First-principles data

[PBE0-D3(BJ)/SMD//B3LYP-D4] the aqueous cleavage of the Zr-O bond of Zr(OH)3-OZr(OH)3 (a cluster model of ZrO2) by HF2⁻, 1 further explicit water, etchant at 1 mol/L, a path on which the metal first binds the new group (remark: this method missed its lab check; the change with temperature is unreliable; the metal has fewer neighbors than in many solids, so may react far more easily than its film; the metal may hold too few waters; with so few waters the barrier may be far off; ωB97M-V's barriers on metals are below measured ones; forms with a further bridge, which can be much lower, were left out): log10 of the per-bond transition state theory rate in s⁻¹ at 80 °C in 1 M etchant = 4.7